Computed values

## Ag$_{14}$SnGe (Amm2)
DFT-r2SCAN results
4s orbital population per Ge atom (occupied states): 1.7
normalized first moment of the occupied Ge 4s projected density of states about E$_{F}$: -8.11 eV
4p orbital population per Ge atom (occupied states): 3.1
normalized first moment of the occupied Ge 4p projected density of states about E$_{F}$: -3.48 eV